Calculated properties

According to r²SCAN+rVV10, substitutional Te on the Al site (TeAl) in rhombohedral AlBiO$_{3}$ (site fraction 1/8) has a total spin moment m$_{s}$ of the cell of 1 μB and a maximum local spin moment of 0.175 μB.

According to r2SCAN, hexagonal barium aluminum phosphide Ba$_{5}$Al$_{5}$P (P-6m2) has a unit-cell edge length a of 5.948 Å and a c-axis lattice parameter of 11.01 Å.

At the r2SCAN level, a neutral Ir-site vacancy (VIr) (next to 9 Ir and 3 Pt) in rhombohedral intermetallic Ir$_{2}$CoPt (R3m) (36-atom cell, μ$_{i}$ = μ$_{i}$(pure element)) shows a formation energy of 1.3 eV.

According to r2SCAN, substitutional Sb on the vanadium site (Sb$_{\mathrm{V}}$) in trigonal molybdenum vanadium telluride MoVTe$_{4}$ (P-3m1) (site fraction 1/6) (remark: doubtful: the moment doesn't fit the electron count, so bands are partly filled on this k-mesh) has a total spin moment m$_{s}$ of the cell of 5.75 μB and a maximum local spin moment of 1.688 μB.

At the r²SCAN+SOC level, tetragonal intermetallic Sc$_{2}$RuBi (P4/mmm) (remark: doubtful) shows a DOS near E$_{F}$ (about ±0.2 eV) of 0.254 states/eV per atom and an average v$_{F}$ of 6.697 10⁵ m/s.

According to rVV10, monoclinic CaSrSCl$_{2}$ (P2/m) has a formation energy per atom of -2.5 eV/atom.

At the PET-OMat-S (machine-learned potential) level, Ir5Rh4Co (P4/mmm) shows a wavenumber of the lowest-lying optical phonon at the Brillouin zone centre (negative if imaginary) of 57.85 cm^-1.

At the PBEsol level, tetragonal intermetallic HfZrAg(100) (I4mm) (d$_{slab}$ = 4.8 Å) shows a workfunction of 3.7 eV.

According to PBEsol, tetragonal intermetallic FeCo$_{3}$Ga$_{4}$ (P4/mmm) has a DOS near E$_{F}$ (about ±0.4 eV) of 0.695 states/eV per atom and a maximum local spin moment of 0.071 μB.

At the optPBE-vdW level, tetragonal intermetallic YSc$_{2}$Ni$_{3}$(110) (P4/mmm) (d$_{slab}$ = 6.8 Å) shows a workfunction of 3.6 eV.

According to PBEsol, a neutral Ca-site vacancy (VCa) in tetragonal calcium palladium platinum germanide CaPdPtGe$_{2}$ (I-4m2) (cell size N$_{atoms}$ = 25) has an average outward displacement of the defect's nearest neighbors of 0.001 Å and a largest displacement of a host atom of 0.064 Å.

At the MS1 level, a neutral Al-site vacancy (VAl) (12-fold site) in trigonal niobium chromium aluminum carbide Nb$_{3}$CrAl$_{2}$C$_{2}$ (P3m1) (cell size N$_{atoms}$ = 32) shows a DOS near E$_{F}$ (about ±0.4 eV) of 0.509 states/eV per atom.

According to LDA, a (001)-oriented film of intermetallic Rh$_{3}$Ni$_{4}$ (~12 Å thick ({100} of the parent cubic lattice), outermost Rh replaced by Ru) has a workfunction of 5.5 eV.

According to PBEsol, cubic barium europium rhenium oxide Ba$_{2}$EuReO$_{6}$(110) (Fm-3m) (d$_{slab}$ = 8.9 Å) (remark: not the ground state) has a magnetic moment of 0.8 μB per atom.

At the r2SCAN level, Sr4Mg3 (I4/mmm) shows a formation energy per atom of 0.0 eV/atom.

According to LDA (VWN), orthorhombic Sc$_{3}$SeS$_{2}$(001) (Immm) (d$_{slab}$ = 22.2 Å) (remark: doubtful: it includes the strain energy of another functional's geometry) has a surface energy of 1.4 J/m2.

At the r2SCAN level, the (11-20) surface of SrIrZn2 (R-3m) (10.7 Å film) shows an average nearest-neighbor distance ⟨d$_{NN}$⟩ of 2.662 Å, a vertical distance between the film's topmost and bottommost nuclei of 8.606 Å and a shortest nearest-neighbor distance of 2.463 Å.

At the r²SCAN+SOC level, substitutional Te on the Ir site (TeIr) in tetragonal barium iridium oxide Ba$_{2}$IrO$_{4}$ (I4/mmm) (site fraction 1/5) shows a DOS near E$_{F}$ (about ±0.4 eV) of 0.361 states/eV per atom.

According to r2SCAN, monoclinic Zn$_{4}$MgSe$_{4}$Te(010) (Cm) (d$_{slab}$ = 6.1 Å) has a calculated E$_{g}$ (direct) of 2.544 eV.

According to r2SCAN, tetragonal intermetallic Co$_{8}$In(001) (I4/mmm) (d$_{slab}$ = 7.1 Å) has a DOS near E$_{F}$ (about ±0.2 eV) of 0.736 states/eV per atom, a spin polarization ratio near the Fermi energy of -49.88 % and a maximum local spin moment of 1.998 μB.

At the WC level, substitutional Li on the Ta site (LiTa) in rhombohedral barium lanthanum tantalum oxide Ba$_{2}$LaTaO$_{6}$ (R-3) (site fraction 1/4) shows a total spin moment m$_{s}$ of the cell of 3.994 μB and a maximum local spin moment of 0.481 μB.

According to SCAN+rVV10, neutral interstitial Na (Na$_{\mathrm{i}}$) in rhombohedral Na$_{5}$H$_{4}$F (R-3m) (cell size N$_{atoms}$ = 30) (remark: doubtful: the moment doesn't fit the electron count, so bands are partly filled on this k-mesh) has a total spin moment m$_{s}$ of the cell of 0.507 μB and a maximum local spin moment of 0.039 μB.

At the optB86b-vdW level, monoclinic Zr$_{4}$AsSe$_{2}$S$_{3}$ (C2/m) (remark: doubtful: it includes the strain energy of another functional's geometry) shows an excess enthalpy over a mechanical mixture of C2/m Zr$_{4}$AsSe$_{5}$ and C2/m Zr$_{4}$AsS$_{5}$ of -13.93 meV atom⁻¹.

According to PBEsol, a neutral As-site vacancy (VAs) (site 2 of 6) in trigonal indium gallium aluminum arsenide In$_{2}$GaAl$_{3}$As$_{6}$ (P3m1) (36-atom cell, μ$_{i}$ = μ$_{i}$(pure element)) (remark: doubtful) has a formation energy of 2.0 eV.

According to LDA, monoclinic Ag$_{5}$F$_{3}$Br$_{2}$(100) (C2/m) (d$_{slab}$ = 20.6 Å) has a workfunction of 5.9 eV.

According to vdW-DF-cx, a neutral Ti-site vacancy (VTi) in tetragonal potassium lanthanum titanium oxide KLaTi$_{2}$O$_{6}$ (P4/mmm) (cell size N$_{atoms}$ = 40) (remark: doubtful: the moment doesn't fit the electron count, so bands are partly filled on this k-mesh) has a total spin moment m$_{s}$ of the cell of 3.837 μB and a maximum local spin moment of 0.831 μB.

According to MACE-MPA-0 (machine-learned potential), neutral interstitial vanadium in orthorhombic zirconium titanium vanadium silicide Zr$_{3}$Ti$_{3}$V$_{4}$Si$_{6}$ (Amm2) (32-atom cell, μ$_{i}$ = μ$_{i}$(pure element)) has a formation energy of 2.2 eV.

According to r2SCAN, tetragonal scandium silver tin silicide Sc$_{10}$Ag$_{8}$SnSi (I4/mmm) has a formation energy per atom of -0.3 eV/atom.

At the r2SCAN level, substitutional Ir on the Cu site (IrCu) (site 1 of 2) in kesterite SnZnCu$_{2}$Se$_{4}$ (I-4) (site fraction 1/10) shows a substitutional energy of 2.7 eV.

At the HSE06 level, a neutral Sb-on-Ca antisite in Ca2RhNi3Sb4 (P-4m2) (30-atom cell, from the pure elements) (remark: doubtful: it includes the strain energy of another functional's geometry) shows a formation energy of 2.2 eV.

At the r2SCAN level, substitutional In on the Pd site (InPd) in rhombohedral platinum palladium aluminum germanide PtPd$_{3}$Al$_{3}$Ge (R3) (site fraction 1/12) shows a unit-cell edge length a of 7.005 Å, a c-axis lattice parameter of 8.459 Å, a doped-site bond distance d$_{avg}$, averaged over the 13 nearest neighbours of 2.886 Å and a volumetric strain based on volume per atom of 2.385 %.

According to WC, substitutional Cd on the Mg site (CdMg) (next to 6 Ga and 6 Mg) in hexagonal intermetallic Mg$_{2}$Ga (P-62m) (site fraction 1/24) (remark: doubtful: it includes the strain energy of another functional's geometry) has a substitutional energy of -0.1 eV.